vacuum-separated HfO2 (-101) slab containing 8 cation layers and constructed from the monoclinic structure (space group P21/c), pristine surfaces, ε_biaxial = +3% by r²SCAN+rVV10 (remark: not checked against measurements) -> separation of cation layers 1 and 2 (layer 1 outermost, mean of the two faces) 1.652 angstrom, separation of cation layers 2 and 3 (layer 1 outermost, mean of the two faces) 1.801 angstrom, separation of cation layers 3 and 4 (layer 1 outermost, mean of the two faces) 1.933 angstrom, separation of cation layers 4 and 5 (layer 1 outermost, mean of the two faces) 1.816 angstrom
a free-standing (100) film of 6 cation layers cut from antipolar orthorhombic (Pbca) ZrO2, indexed on a 10.1 × 5.3 × 5.1 Å cell, with 1 HF taken up on each face per 27 Å² cell by r²SCAN+rVV10 (remark: not checked against measurements) -> separation of cation layers 1 and 2 (layer 1 outermost, mean of the two faces) 2.322 angstrom, separation of cation layers 2 and 3 (layer 1 outermost, mean of the two faces) 2.712 angstrom, separation of cation layers 3 and 4 (layer 1 outermost, mean of the two faces) 2.323 angstrom
Pca2_1 Hf0.5Zr0.5O2 (011) slab in vacuum (6 cation layers), polar axis: c, ordering: alternate Hf and Zr planes, adsorbates: none by r²SCAN+rVV10 (remark: not checked against measurements; it may have no barrier to the lower form; only metastable) -> out-of-plane distance between metal-ion layers 1 and 2, numbered from the positively poled face 1.580 angstrom, out-of-plane distance between metal-ion layers 2 and 3, numbered from the positively poled face 1.856 angstrom, out-of-plane distance between metal-ion layers 3 and 4, numbered from the positively poled face 1.723 angstrom, out-of-plane distance between metal-ion layers 4 and 5, numbered from the positively poled face 1.967 angstrom, out-of-plane distance between metal-ion layers 5 and 6, numbered from the positively poled face 1.511 angstrom